DFT results

Task: estimate the r²SCAN+rVV10 result for Y6BeC5 (P63/mcm).
Answer: formation energy -0.40 eV per atom

Task: estimate the r2SCAN meta-GGA result for CoMnN$_{2}$ (No. 122).
Answer: V/N 10.2 Å³ per atom

Q: What does HSE06 hybrid DFT give for MgCr$_{2}$Pt$_{9}$ (No. 65)?
A: The calculated electronic band gap is 0.00 eV.

Task: estimate the HSEsol result for anti-Ruddlesden–Popper Ba$_{4}$As$_{2}$O (No. 139).
Answer: V/N 31.8 Å³ per atom

Q: What does HSE06 hybrid DFT give for K$_{2}$TiO$_{2}$(O$_{2}$) (No. 20)?
A: The formation energy is -2.09 eV per atom.

Task: estimate the r2SCAN meta-GGA result for a neutral Al vacancy in Mo3Al2B12 (Cmmm) (Al-rich).
Answer: defect formation enthalpy ΔH$_{f}$ 1.50 eV

Q: What does r²SCAN+rVV10 give for NaLiZnSnS$_{4}$ (No. 82)?
A: The total magnetic moment per atom is 0.00 μ_B/atom.

Task: estimate the r2SCAN meta-GGA result for Na2CaTaAs3 (Pnma).
Answer: density 4.66 g/cc, energy above the convex hull of competing phases 77 meV atom⁻¹ and crystal binding energy relative to isolated atoms 3.71 eV per atom

Q: What does r2SCAN meta-GGA give for a BaPtIn$_{2}$(1 1 2) slab (No. 63)?
A: The work function Φ is 3.24 eV.

Task: estimate the r2SCAN meta-GGA result for Ru$_{2}$NbSn (No. 139).
Answer: elastic shear modulus 94 GPa and Young's modulus of elasticity 248 GPa

Q: What does DFT (PBEsol) give for TiTaW$_{2}$C$_{4}$ (No. 166)?
A: The elastic shear modulus is 238 GPa and the Young's modulus of elasticity is 582 GPa.

Task: estimate the r2SCAN meta-GGA result for TlAsO$_{2}$ (No. 40).
Answer: V/N 21.2 Å³ per atom